First-principles data

crystal  system  theory  remark  result
H-covered Si(110)  reaction Ga(CH3)3(g) + H* → Ga(CH3)2* + CH4(g) (exchange with a surface group; the two bonds swap partners) at a surface Si atom, 1.25 nm² cell  r2SCAN+rVV10  its k-points omit Γ, so the gap may be too wide  position of the reacted slab's lowest empty electronic state relative to E_vac after release of any product gas -3.07 eV
α-cristobalite SiO2(101) with 4.9 single silanols per nm²  etch step (*O)2(*S)SiF + HF(g) + H2O(g) → (*O)2SiF2 + *SH + H2O(g) (HF breaking the Si-S back bond, with H2O as the proton's relay; S in place of one of the site's O neighbours), 1.63 nm² cell  HSE06-D3(BJ)//r2SCAN+rVV10  -  bottom of the slab's unoccupied states relative to vacuum at the end of the step, with any evolved gas removed -1.41 eV